DFT results

| Formula | Space group | Case | Theory | A_iso(¹³C) [MHz] | Axial component b of the carbon-13 hyperfine tensor (A∥ = a + 2b) [MHz] | Voronoi spin population of the atom [electrons] |
|---|---|---|---|---|---|---|
| 4H-SiC | P6₃mc | carbon-site oxygen (O_C), 4H polytype, charge +1, spin 1/2, on the hexagonal site of C, about Cs symmetry, nucleus: C with 4 Si at 1.88 to 1.90 Å, 4.59 Å from the atom with the most spin, mean of 2 alike | PBEsol on HSE06 geometries | 19.6 | 0.91 | 0.012 |